[PET-MAD-S 1.6 (machine-learned potential)] InAl3P2Sb2 (#35): θD from elastic constants = 312.2 K
[r2SCAN+D3(BJ)] gold(I) cyanide (#183) (remark: doubtful): heat of formation = 0.32 eV per atom
[r2SCAN+D3(BJ)] NaAgF4 (#140): direction-averaged optical dielectric constant = 2.716, long-wavelength index of refraction (isotropic average) = 1.648
[HSE06] Mg4CuGa (#97), +1.5% biaxial strain in the (100) plane: density of states within about 0.2 eV of the Fermi energy = 0.309 states/eV per atom, mean in-plane stress (negative in compression) = 0.549 GPa